DFT results

## ZrTi3O8 (Immm)
TPSS results
volume: 11.2 Å³/atom

## Hf2 S6 Zr1 (C2/m, #12), ultrathin sheet, 1 layer thick
LDA results
remark: doubtful
CBM effective mass: 0.41 mₑ

## Mo1 N2 Ta1 (P3m1, #156)
PET-OMAD-S (machine-learned potential) results
shear modulus (VRH average): 209.0 GPa
Young's modulus (Voigt–Reuss–Hill average): 518.3 GPa
C11: 559.5 GPa
C12: 201.1 GPa
C13: 191.7 GPa
C33: 715.5 GPa

## Ga1 Se1, ultrathin sheet
PBE results
conduction band minimum below the vacuum level: 3.78 eV

## Co3 Ge2 Ni1 (Pm, #6)
SCAN results
magnetization M: 0.41 μB per atom

## S3 Sb4 Te3 (010) surface (C2/m, #12), 8.2 Å slab
PBEsol results
conduction band minimum below the vacuum level: 3.94 eV

## Sb2 Te3 (R-3m, #166), ultrathin sheet, 3-layer
PBE+D3(BJ) results
cleavage energy: 0.48 J m⁻²

## MgZnO2 (Cm), neutral Mg vacancy (site 1 of 2), 36-atom cell
r2SCAN results
average outward relaxation of the first-neighbor shell around the defect: 0.280 Å
maximum host-atom displacement: 0.538 Å

## beta-Ga2O3 (C2/m), (100) surface, 11.9 Å film
PBE+D3 results
remark: doubtful: it includes the strain energy of another functional's geometry
specific surface energy: 0.70 J m⁻²

## F4 Fe1 Mg1, (100)-oriented slab, thickness ≈ 10 Å, indexed as {110} in the underlying tetragonal cell, H substituted for the outermost F
r2SCAN results
remark: doubtful: so small a gap may close between the k-points
theoretical band gap E_g: 0.05 eV

## Hf1 Si1 Ta1 (110) surface (Fmmm, #69), 6.7 Å slab
SevenNet-l3i5 (machine-learned potential) results
specific surface energy: 2.16 J m⁻²

## Bi2 Ge1 Te4, P replacing Te (next to 3 Bi) in a sheet, 1/16 substitution
PBE results
remark: doubtful
WF: 5.01 eV